Calculated properties

a collision-limit estimate on CCSD(T)//PBE0-D3(BJ) predicts that the gas-phase reaction Ni(PF3)4 → Ni(PF3)3 + PF3 (remark: not checked against measurements) has a maximum possible log10 k∞ at 200 °C, k∞ in s⁻¹ of 3.8, a maximum possible log10 k∞ at 300 °C, k∞ in s⁻¹ of 6.9 and a maximum possible log10 k∞ at 400 °C, k∞ in s⁻¹ of 9.1. a collision-limit estimate on ωB97M(2)//PBE0-D3(BJ) predicts that the gas-phase reaction GaEt3(NHMe2) → GaEt3 + HNMe2 (remark: not checked against measurements) has a maximum possible log10 k∞ at 200 °C, k∞ in s⁻¹ of 9.1, a maximum possible log10 k∞ at 300 °C, k∞ in s⁻¹ of 10.7 and a maximum possible log10 k∞ at 400 °C, k∞ in s⁻¹ of 11.8. a collision-limit estimate on r2SCAN-D4//PBE0-D3(BJ) predicts that the gas-phase reaction IrF5 → IrF4 + F (remark: not checked against measurements) has a maximum possible log10 k∞ at 200 °C, k∞ in s⁻¹ of -5.8, a maximum possible log10 k∞ at 300 °C, k∞ in s⁻¹ of -1.9 and a maximum possible log10 k∞ at 400 °C, k∞ in s⁻¹ of 0.8. a collision-limit estimate on ωB97M(2)//PBE0-D3(BJ) gives the gas-phase reaction [SrCl2]2 → 2 SrCl2 (remark: not checked against measurements) a maximum possible log10 k∞ at 200 °C, k∞ in s⁻¹ of -8.0, a maximum possible log10 k∞ at 300 °C, k∞ in s⁻¹ of -3.4 and a maximum possible log10 k∞ at 400 °C, k∞ in s⁻¹ of -0.1. a collision-limit estimate on r2SCAN-D4//PBE0-D3(BJ) gives the gas-phase reaction BiH2(OtBu) → BiH2 + OtBu (remark: not checked against measurements) a maximum possible log10 k∞ at 200 °C, k∞ in s⁻¹ of -5.2, a maximum possible log10 k∞ at 300 °C, k∞ in s⁻¹ of -1.1 and a maximum possible log10 k∞ at 400 °C, k∞ in s⁻¹ of 1.7. a collision-limit estimate on CCSD(T)//PBE0-D3(BJ) predicts that the gas-phase reaction VCl2 → VCl + Cl (remark: not checked against measurements; the program warned about an electronic state; a large T1 diagnostic) has a maximum possible log10 k∞ at 200 °C, k∞ in s⁻¹ of -35.5, a maximum possible log10 k∞ at 300 °C, k∞ in s⁻¹ of -26.3 and a maximum possible log10 k∞ at 400 °C, k∞ in s⁻¹ of -19.9. a collision-limit estimate on ωB97M(2)//PBE0-D3(BJ) predicts that the gas-phase reaction BaF2 → BaF + F (remark: not checked against measurements) has a maximum possible log10 k∞ at 200 °C, k∞ in s⁻¹ of -47.5, a maximum possible log10 k∞ at 300 °C, k∞ in s⁻¹ of -36.5 and a maximum possible log10 k∞ at 400 °C, k∞ in s⁻¹ of -28.7. a collision-limit estimate on PBE0-D3(BJ) predicts that the gas-phase reaction In(NMe2) → In + NMe2 (remark: not checked against measurements; spin-orbit coupling is treated only roughly) has a maximum possible log10 k∞ at 200 °C, k∞ in s⁻¹ of -9.0, a maximum possible log10 k∞ at 300 °C, k∞ in s⁻¹ of -4.6 and a maximum possible log10 k∞ at 400 °C, k∞ in s⁻¹ of -1.5. a collision-limit estimate on ωB97M(2)//PBE0-D3(BJ) gives the gas-phase reaction Hf(NMe2)3(OMe) → Hf(NMe2)2(OMe) + NMe2 (remark: not checked against measurements) a maximum possible log10 k∞ at 200 °C, k∞ in s⁻¹ of -23.2, a maximum possible log10 k∞ at 300 °C, k∞ in s⁻¹ of -15.6 and a maximum possible log10 k∞ at 400 °C, k∞ in s⁻¹ of -10.3. a collision-limit estimate on ωB97M-V//PBE0-D3(BJ) gives the gas-phase reaction Ru(PF3)5 → Ru(PF3)4 + PF3 (remark: not checked against measurements) a maximum possible log10 k∞ at 200 °C, k∞ in s⁻¹ of 0.1, a maximum possible log10 k∞ at 300 °C, k∞ in s⁻¹ of 3.6 and a maximum possible log10 k∞ at 400 °C, k∞ in s⁻¹ of 6.0. a collision-limit estimate on ωB97M(2)//PBE0-D3(BJ) predicts that the gas-phase reaction TaCl5(CO) → TaCl5 + CO (remark: not checked against measurements; at the collision or kT/h limit) has a maximum possible log10 k∞ at 200 °C, k∞ in s⁻¹ of 13.0. a collision-limit estimate on CCSD(T)//PBE0-D3(BJ) predicts that the gas-phase reaction MoEtCl5 → MoCl5 + Et (remark: not checked against measurements) has a maximum possible log10 k∞ at 200 °C, k∞ in s⁻¹ of 12.3. a collision-limit estimate on ωB97M-V//PBE0-D3(BJ) gives the gas-phase reaction Pt(acac)2 → Pt(acac) + acac (acac: acetylacetonato) (remark: not checked against measurements) a maximum possible log10 k∞ at 200 °C, k∞ in s⁻¹ of -27.3, a maximum possible log10 k∞ at 300 °C, k∞ in s⁻¹ of -18.6 and a maximum possible log10 k∞ at 400 °C, k∞ in s⁻¹ of -12.5. a collision-limit estimate on ωB97M(2)//PBE0-D3(BJ) predicts that the gas-phase reaction Ti(NHtBu)(NMe2)3 → Ti(NMe2)3 + NHtBu (remark: not checked against measurements) has a maximum possible log10 k∞ at 200 °C, k∞ in s⁻¹ of -20.6, a maximum possible log10 k∞ at 300 °C, k∞ in s⁻¹ of -13.5 and a maximum possible log10 k∞ at 400 °C, k∞ in s⁻¹ of -8.5. a collision-limit estimate on ωB97M(2)//PBE0-D3(BJ) gives the gas-phase reaction Zr(nPr)(NMe2)3 → Zr(NMe2)3 + nPr (remark: not checked against measurements) a maximum possible log10 k∞ at 200 °C, k∞ in s⁻¹ of -12.4, a maximum possible log10 k∞ at 300 °C, k∞ in s⁻¹ of -6.7 and a maximum possible log10 k∞ at 400 °C, k∞ in s⁻¹ of -2.8. a collision-limit estimate on ωB97M(2)//PBE0-D3(BJ) gives the gas-phase reaction GeCl(OH)3 → Ge(OH)3 + Cl (remark: not checked against measurements) a maximum possible log10 k∞ at 200 °C, k∞ in s⁻¹ of -27.5, a maximum possible log10 k∞ at 300 °C, k∞ in s⁻¹ of -19.7 and a maximum possible log10 k∞ at 400 °C, k∞ in s⁻¹ of -14.2.